the reaction CH2NH2* → CH2NH* + H* on Al-terminated γ-TiAl(110) by rev-vdW-DF2 (remark: not checked against measurements) => energy change of the surface reaction, each species adsorbed on its own -0.41 eV
single Rh adatom on diamond(111), with one H on each top C atom by r2SCAN+rVV10 => nearest-neighbor H distance at the saddle point of the minimum-barrier hop 1.57 Å, transition-state height above the clean surface's topmost atom, for the lowest-barrier hop 1.03 Å, Bader charge at the transition state for the most favourable hop 0.03 e, abs(m$_{s}$) of the adatom from Hirshfeld partitioning, saddle point of the lowest-barrier hop 0.89 μ_B
gaseous InMe3(OMe2), name: (dimethyl ether)trimethylindium by ωB97X-D3(BJ) => Hirshfeld charge on In 0.50 e, Hirshfeld charge q(CH3) of each methyl ligand -0.23 e, Hirshfeld charge on the dimethyl ether ligand 0.20 e
the aqueous cleavage of the Ge-Si bond of GeH(OH)2-SiH3 (a cluster model of SiGe) by F⁻, 3 further explicit waters, etchant at 1 mol/L, associative path by PBE0-D3(BJ)/SMD//B3LYP-D4 (remark: this method missed its lab check) => ΔG$_{RC}$ relative to isolated reactants (T = 25 °C) 19.1 kJ mol⁻¹, first transition-state free energy referenced to the reactants at infinite separation (germanium–fluorine bond formation, 25 °C) 44.3 kJ mol⁻¹, Gibbs free energy of the first intermediate (adduct) relative to the separated reactants at 25 °C 35.4 kJ mol⁻¹, Gibbs free energy of TS2 (Ge–Si bond cleavage) relative to the separated reactants at 25 °C 128.9 kJ mol⁻¹, G(INT2) − G(separated reactants) at 25 °C (bond broken, new group on the center) 119.7 kJ mol⁻¹, ΔG‡ for H transfer via TS3 measured from the separated reactants at 25 °C 123.7 kJ mol⁻¹
Mg-alloyed layered hexagonal ZnO (buckling fixed at zero) with an overall Mg cation fraction of 25% and doped and undoped layers alternating along the c axis, fully relaxed Zn$_{36}$Mg$_{12}$O$_{48}$ supercell by r2SCAN+rVV10 (remark: not checked against measurements) => a-axis length 3.439 Å, lattice parameter c 4.345 Å
perovskite polymorph of KTaO$_{3}$, epitaxial (001) film, in-plane biaxial strain of +3%, orthorhombic Amm2, pseudocubic a ≤ b by PBEsol on r2SCAN+rVV10 geometries (remark: not checked against measurements) => average a-axis dynamical effective charge of potassium 1.18 e, bb component of the Born effective charge tensor averaged over K sites 1.18 e, average Born effective charge of K along the c axis 1.16 e, average a-axis dynamical effective charge of tantalum 7.13 e, bb component of the Born effective charge tensor averaged over Ta sites 7.13 e, average Born effective charge of Ta along the c axis 8.29 e
wurtzite cadmium sulfide (P6$_{3}$mc), F$_{\mathrm{S}}$ by DD-RSH-CAM (remark: this method missed its lab check) => q$_{max}$ (stable charge states) 1 e, lower end of the stable charge-state range -1 e
adsorbed Au atom (Au_ad) on free-standing monolayer 1T-SnS$_{2}$ by HSE (remark: such values missed their lab check) => (1+/0) donor level above the valence band 1.83 eV, (1+/0) donor level below the conduction band 0.69 eV, CTL (+1/0) w.r.t. vacuum -5.61 eV
Cu$_{2}$O(100) with a bridging OH density of 5.6 nm⁻², as a model of the native oxide on Cu, reaction [C2H3O2]* + HfCl4 → Cl* + [C2H3O2]HfCl3* at a full inhibitor layer of acetic acid (bound by AcOH + OH* → C2H3O2* + H2O; 5.6 per nm²), less one molecule per cell,, slab cell with a surface area of 1.43 nm² by optB88-vdW//r2SCAN+rVV10 (remark: not checked against measurements) => adsorbed-product state energy with respect to the isolated reactants -1.16 eV
gas-phase reaction AuCl(thf) → AuCl + THF, thf: tetrahydrofuran by ωB97M-V//PBE0-D3(BJ) (remark: this method missed its lab check) => BDE_298 131.3 kJ mol⁻¹, Gibbs free energy change of the reaction at 298 K and 1 bar 86 kJ mol⁻¹, Gibbs free energy change of the reaction at 500 K and 1 bar 54 kJ mol⁻¹, Gibbs free energy change of the reaction at 700 K and 1 bar 23 kJ mol⁻¹
(11$\bar{2}$0) 180° domain wall in wurtzite Al$_{0.917}$Mg$_{0.042}$Hf$_{0.042}$N, armchair IDB, one random alloy configuration, 240 sites by HSE06 on r2SCAN+rVV10 geometries (remark: not checked against measurements) => domain wall formation energy (DWE) 263 mJ/m², average activation energy per unit wall area for moving a flat domain wall by one step 286 mJ/m²
amorphous In2O3, In atom (bonded to 4 O; to 5 O without the defect; 2.39 Å from the defect) at an O vacancy holding one H (charge +1; as H on metal; the missing O was bonded to 3 In; nearest metals In at 1.9 Å, In at 2.3 Å, In at 2.4 Å, In at 3.4 Å and In at 4.0 Å) by LAK on r2SCAN geometries (remark: such values missed their lab check, which had only other elements; a learned potential made the glass) => QCC C_Q for In-115 245 MHz
rutile-type TiO$_{2}$ with 4 Ga and 4 Sb substituted on the Ti sublattice per 8-formula-unit cell, lowest-energy configuration found, zero stress, space group P$\bar{4}$21m, axes of the ideal rutile cell with a ≤ b by GGA-PBEsol (remark: the same calculation in r2SCAN+rVV10 missed its lab check; undoped rutile TiO2 comes out much too soft) => soft-mode frequency along the a axis 245 cm-1, soft-mode wavenumber along b 245 cm-1, c-axis soft-mode frequency 314 cm-1
pristine Co(0001), reaction CoCp2 → C10H9Co* + H* (by C-H scission; CoCp2 = bis(cyclopentadienyl)cobalt) at a full inhibitor layer of acetylacetone (enol) (bound by Hacac → C5H7O2* + ½ H2; 2.7 per nm²), supercell area 1.47 nm², p$_{gas}$ = 10 Pa by transition-state theory on rev-vdW-DF2//r2SCAN+rVV10 (remark: not checked against measurements; its electronic state is in doubt; the inhibitors move aside, over an unknown barrier; with estimated vibrations) => log10(r$_{net}$ / s⁻¹) per site at 150 °C, competing reactions neglected -23.2, log10(r$_{net}$ / s⁻¹) per site at 250 °C, competing reactions neglected -19.1, log10(r$_{net}$ / s⁻¹) per site at 350 °C, competing reactions neglected -16.2
CH$_{3}$CCH$_{2}$/C54-TiSi$_{2}$(131) (Si/Ti-terminated, axis convention a < b < c) by r2SCAN+rVV10//rev-vdW-DF2 (remark: the same calculation in rev-vdW-DF2 missed its lab check) => ΔE$_{f}$ [CH$_{4}$(g)/H$_{2}$(g) reference] 2.15 eV
the Al vacancy on Al/Hf-terminated CrB-type HfAl(111), ideal cut, lowest-energy termination by GGA-PBEsol (remark: the same calculation in r2SCAN missed its lab check on pure metals' adatoms; the path runs obliquely to this direction) => migration barrier along [10$\bar{1}$] 1.68 eV, effective diffusion barrier along [10$\bar{1}$], formation energy plus migration barrier, stoichiometric crystal at 300 °C 2.61 eV, diffusion barrier E$_{m}$ perpendicular to [10$\bar{1}$] 1.68 eV, activation energy Q for diffusion transverse to [10$\bar{1}$], formation plus migration, at exact stoichiometry and 300 °C 2.61 eV